Crystal & Space group & Case & Functional & Remark & Result \\
\hline
Pt$_{4}$SSe$_{4}$Te$_{3}$ & Pm, #6 & 2D form, layer count 1 & BEEF-vdW & - & energy of cleavage 0.2 J/m^2 \\
intermetallic TiCu$_{2}$ & Fd$\bar{3}$m, #227 & Cu-site Mn, substituted fraction x = 1/16 & r²SCAN & doubtful & net spin magnetization integrated over the cell 17.64 μ_B \\